GeSiSn2 (P-6m2, No. 187)
functional: LDA
V/N: 26 Å³ per atom

B7NP6 (R3, No. 146), lattice parameters set to B7NAs6 values
functional: r²SCAN
calculated band gap: 1.9 eV